Calculated properties

| Crystal | Space group | Case | Functional | Calculated bandgap energy [eV] |
|---|---|---|---|---|
| Li2ZrCoCu2Al3 | Amm2, no. 38 | - | HISS+SOC | 0.00 |
| ZrTi6Si4 | R-3m | - | OFR2 | 0.00 |
| (100)-oriented KLiCrO4 surface | I-4, no. 82 | 11.0 Å film | r2SCAN+rVV10 | 3.03 |
| CoPd | - | (0001) slab, about 8 Å thick ({111} on the underlying cubic axes) | PBEsol+SOC | 0.00 |
| (010)-oriented V3Cu surface | Cmmm, no. 65 | 3.9 Å film | HISS | 0.00 |
| Sn3SiS6 | R3 | - | QSGW | 1.62 |
| BaSr2Zr2PbO9 | P3m1, no. 156 | - | GGA-PBEsol | 3.09 |
| In2GaTeSe2 | Cm, no. 8 | - | HSE06+D3 | 1.24 |
| NbMoS4 | Pmmn, no. 59 | free-standing 2D crystal, 1 layer | HSE06+D3(BJ) | 0.00 |
| (10-10)-oriented RhCo2NiAl4 surface | R-3m, no. 166 | 3.5 Å film | r²SCAN | 0.00 |
| (100)-oriented Na2CdSiSe4 surface | I-4, no. 82 | 16.7 Å film | rev-vdW-DF2 | 1.82 |
| (110)-oriented RuPtP surface | F-43m, no. 216 | 11.8 Å film | HSE | 0.00 |
| (100)-oriented BaCoNiP2 surface | I-4m2, no. 119 | 5.7 Å film | GGA-PBEsol | 0.00 |
| SnAg2InBi | P3m1, no. 156 | - | GGA-PBEsol | 0.00 |
| RuAsSe | P21, no. 4 | - | r²SCAN | 1.05 |
| (001)-oriented NbNi2 surface | I4/mmm, no. 139 | 7.8 Å film | HSEsol | 0.00 |
| (001)-oriented TaGe surface | P213, no. 198 | 12.7 Å film | GGA-PBEsol | 0.00 |
| MgCdSSe | P3m1, no. 156 | - | HSE12 | 3.09 |
| LuAgSn | - | (10-10) slab, about 8 Å thick, with Au for the outermost Ag | r²SCAN | 0.00 |
| Hf3SnS8 | P2/m, no. 10 | - | HISS | 1.73 |
| Au2SbTe | R-3m | (11-20) surface, 4.0 Å film | r2SCAN+SOC | 0.00 |
| (110)-oriented Hf2Nb2CN3 surface | P2/m, no. 10 | 8.0 Å film | HISS | 0.00 |
| (11-20)-oriented ScAu2Zn2Ga surface | P-3m1, no. 164 | 4.5 Å film | r²SCAN | 0.00 |
| (11-20)-oriented CdSnCl6 surface | R-3, no. 148 | 9.4 Å film | HSE | 2.53 |
| (010)-oriented TiTa5 surface | P21/m, no. 11 | 9.2 Å film | HISS | 0.00 |
| CoAu5Sn2 | Pm, no. 6 | - | HSE | 0.00 |
| Ag6Cu3AlIn2 | C2/m | - | HSE | 0.00 |
| InAlS3 | Cmc21 | - | HISS | 3.63 |
| (100)-oriented BaMg2PtAu surface | I4mm, no. 107 | 6.6 Å film | HSEsol | 0.00 |
| MgAu2Ga | P63/mmc, no. 194 | - | vdW-DF-cx | 0.00 |
| Sr2SiGeH12 | R-3m, no. 166 | - | HSE | 2.08 |
| (110)-oriented Pb3SnSe3Te surface | P4mm, no. 99 | 9.4 Å film | HSE | 0.59 |